First-principles data

Sn2Mn (I4/mcm, No. 140), +2.4% biaxial strain in the (110) plane, other dimensions held; optB88-vdW; net magnetic moment μ: 0.91 μB per atom
Pd2PtCo (Pmm2, No. 25); WC; net magnetic moment μ: 0.74 μB per atom
NiCoSc6 (Pmmm, No. 47); r2SCAN meta-GGA (remark: doubtful); net magnetic moment μ: 0.56 μB per atom
ordered Ta0.5Nb0.5VO3 (R3, No. 146), spins alternating (0001) planes; DFT (PBEsol); net magnetic moment μ: 0.15 μB per atom